crystal	symmetry	system	theory	ΘD (elastic) [K]
YCuGa	C2/m	on the lattice of YAgGa	r2SCAN meta-GGA	301.2